{"compound": "GeMo31O47N", "space_group": "P1", "method": "r²SCAN+U", "mean atomic volume [A^3/atom]": 12}
{"compound": "RbK5Si12O27", "space_group": "P321", "method": "r²SCAN+rVV10", "mean atomic volume [A^3/atom]": 17}
{"compound": "Zr2TiMoSi2", "space_group": "P-4m2", "method": "r2SCAN", "mean atomic volume [A^3/atom]": 17}
{"compound": "MgHgSn2P4", "space_group": "I-4", "method": "r²SCAN+rVV10", "mean atomic volume [A^3/atom]": 25}